Calculated properties

| Compound | Case | Functional | Remark | Quadrupole coupling C_Q of ¹¹⁵In [MHz] |
|---|---|---|---|---|
| a-InGaZnO₄ | In atom (bonded to 6 O at 2.07 to 2.22 Å), quenched structure 6, no defects | r2SCAN with semicore states | such values missed their lab check, which had only other elements; a learned potential made the glass | 180 |